Computed values

Within HSE06@PBE, an ultrathin sheet of BiSb3S6 is found to have a VBM depth below vacuum of 6.07 eV.

Within DFT-PBE, a sheet of BiSbTe3 is found to have a VBM depth below vacuum of 5.15 eV.

Within DFT-PBE, an ultrathin sheet of HfZrSnS6 (+2.4% biaxial strain in its plane) is found to have a VBM depth below vacuum of 6.79 eV.

An ultrathin sheet of ZrTiSn2S8 was studied in DFT-r2SCAN, where its VBM depth below vacuum equals 6.80 eV.

A sheet of SnPt4Se10 (+2% biaxial strain in its plane) was studied in DFT-PBE, where its VBM depth below vacuum equals 5.55 eV.

An ultrathin sheet of ordered W0.5Mo0.5S2 was studied in DFT-PBE, where its VBM depth below vacuum equals 5.81 eV.

A sheet of PtTe2 was studied in rSCAN, where its VBM depth below vacuum equals 4.98 eV.

Within DFT-PBE, an ultrathin sheet of platinum diselenide is found to have a VBM depth below vacuum of 5.72 eV.

Within PBE+SOC, an ultrathin sheet of germanium monosulfide is found to have a VBM depth below vacuum of 5.07 eV.

Within DFT-HSE06, an ultrathin sheet of ordered AlSe0.5S0.5 (+1.5% biaxial strain in its plane) is found to have a VBM depth below vacuum of 6.55 eV.

An ultrathin sheet of lead chloride was studied in WC, where its VBM depth below vacuum equals 7.24 eV.

Within DFT-PBE, an ultrathin sheet of ordered In0.75Ga0.25Se (+1.2% uniaxial strain in its plane, at right angles to a shortest lattice vector) (remark: doubtful) is found to have a VBM depth below vacuum of 5.93 eV.

An ultrathin sheet of copper tungsten sulfide (+1% biaxial strain in its plane) was studied in WC, where its VBM depth below vacuum equals 5.70 eV.

Within DFT-PBEsol, an ultrathin sheet of tin diselenide is found to have a VBM depth below vacuum of 5.98 eV.

Within DFT-PBE, a sheet of ZrSnS4 is found to have a VBM depth below vacuum of 6.58 eV.

Within PW91, an ultrathin sheet of tin selenide (+0.75% biaxial strain in its plane) is found to have a VBM depth below vacuum of 4.53 eV.

Within rSCAN, a sheet of Zr2Sn2TeS3Se4 (remark: doubtful) is found to have a VBM depth below vacuum of 6.23 eV.

Within MS2, an ultrathin sheet of GST124 (+1.5% biaxial strain in its plane) (remark: doubtful) is found to have a VBM depth below vacuum of 4.71 eV.

An ultrathin sheet of Bi3GaSe3Te3 (on the lattice of Bi3SbSe3Te3) was studied in DFT-r2SCAN, where its VBM depth below vacuum equals 5.77 eV.

An ultrathin sheet of HfZrSnSe6 was studied in HSEsol, where its VBM depth below vacuum equals 6.31 eV.

A sheet of Bi4SSe2Te3 was studied in WC (remark: doubtful), where its VBM depth below vacuum equals 5.69 eV.

Within PBE+D3(BJ), an ultrathin sheet of ordered InTe0.5Se0.5 (remark: doubtful) is found to have a VBM depth below vacuum of 4.96 eV.

An ultrathin sheet of molybdenum diselenide (+1.2% uniaxial strain in its plane, at right angles to a shortest lattice vector) was studied in rSCAN, where its VBM depth below vacuum equals 5.63 eV.

A sheet of AuCuO4F2 was studied in DFT-HSE06, where its VBM depth below vacuum equals 8.06 eV.

Within PBE+SOC, an ultrathin sheet of ordered HfS0.5Se1.5 is found to have a VBM depth below vacuum of 5.38 eV.

Within DFT (LDA), a sheet of ZrPtS3Se (remark: doubtful) is found to have a VBM depth below vacuum of 6.21 eV.

An ultrathin sheet of SnGeSb4Te8 was studied in HSE06@PBE (remark: doubtful), where its VBM depth below vacuum equals 5.21 eV.

Within HSE06@PBE, an ultrathin sheet of indium monoselenide (-0.8% uniaxial strain in its plane, at right angles to a shortest lattice vector) is found to have a VBM depth below vacuum of 6.37 eV.

Within DFT (LDA), a sheet of BiAsSe2Te (remark: doubtful) is found to have a VBM depth below vacuum of 6.11 eV.

A sheet of ZrSeS was studied in DFT-PBEsol (remark: doubtful), where its VBM depth below vacuum equals 6.05 eV.

Within DFT (LDA), an ultrathin sheet of magnesium oxide is found to have a VBM depth below vacuum of 4.98 eV.

A sheet of PdSeO3 (-1.5% biaxial strain in its plane) was studied in DFT-PBEsol, where its VBM depth below vacuum equals 5.19 eV.